With r²SCAN+rVV10 with HSE06 band edges, we obtain for the monoclinic MnPS3(001)/orthorhombic ZnSiN2(100) heterojunction a valence offset (film less substrate) of 0.284 eV and a conduction offset (film less substrate) of -1.61 eV. Calculations on a film of cubic CoAl(110) on cubic CuBr(110) with r²SCAN+rVV10 with HSE06 band edges (remark: this method failed a lab check: a barrier's change between two metals on one substrate) yield an electron barrier of 1.34 eV and a hole barrier of 0.852 eV. Calculations on the interface of AlAsP (87.5% P) with In0.3125Al0.6875As0.8125P0.1875 (substrate: GaAs(001)) with HSE06 + spin-orbit coupling yield an electron barrier from the first layer into the second of 0.445 eV, a hole barrier from the first layer into the second of -0.493 eV, a calculated first layer's gap of 1.86 eV and a calculated second layer's gap of 1.82 eV. Calculations on the hexagonal Hf3Al3C5(0001)/rhombohedral AlF3(10-11) interface with r²SCAN+rVV10 yield a shortest distance across of 1.76 Å and an interface dipole of -2.84 eV. Calculations on Pnnm Zr2Se(100) on P63/mmc CaIn2P2(0001) with r²SCAN+rVV10 with HSE06 band edges (remark: this method failed a lab check: a barrier's change between two metals on one substrate) yield an electron barrier of 1.03 eV and a hole barrier of 0.113 eV. With r²SCAN+rVV10 with HSE06 band edges, we obtain for a bilayer with Mo0.5W0.5Te2 on top of HfSeS (remark: this method failed a lab check: barrier for holes) a hole barrier from the lower sheet into the upper of -1.14 eV. Calculations on a film of cubic ScPt(110) on rock-salt MgO(100) with r²SCAN+rVV10 with HSE06 band edges (remark: this method failed a lab check: a barrier's change between two metals on one substrate) yield an electron barrier of 2.26 eV and a hole barrier of 4.43 eV. Calculations on FeIr on amorphous Al2O3 with r2SCAN (remark: a learned potential made the glass; this method failed a lab check: effective work function on HfO₂) yield an effective work function of 4.79 eV. Calculations on a Ni/BeTe(001) Schottky contact with r²SCAN with HSE06 band edges (remark: this method failed a lab check: a barrier's change between two contacts on one III–V crystal; this method failed a lab check: a barrier's change between two nitrides or other such compounds on Si or Ge) yield an electron barrier of 2.15 eV and a hole barrier of 0.259 eV. Calculations on the cubic Ir(111)/cubic V3Si(100) interface, coincidence cell 3 with r²SCAN+rVV10 yield a work of separation of 5.89 J/m², a shortest distance across of 2.42 Å and a contact potential of 1.37 eV. Calculations on Im-3 IrAs3(100) on Fm-3m NaBr(100) with r²SCAN+rVV10 yield a work of separation of 0.281 J/m², a shortest distance across of 3.06 Å and an interface dipole of 0.162 eV. Calculations on the anti-ThCr2Si2-type La2BiO2(101)/tetragonal Co2B(110) interface with r²SCAN+rVV10 yield a work of separation of 2.44 J/m², a shortest distance across of 2.10 Å and a contact potential of -1.38 eV.